With DFT-r2SCAN, we obtain for rhombohedral ordered Ge₀.₇₅Si₀.₂₅O₂ (space group #148) a formation enthalpy of -1.81 eV/atom.